First-principles data

r2SCAN meta-GGA run on HfZrO4 in P21, Ca on Zr's site, an ordered alloy finished: distance between Ca and its nearest neighbor O in the -1 charge state = 2.24 Å, magnitude of the Ca displacement from its lattice site for defect charge -1 = 0.07 Å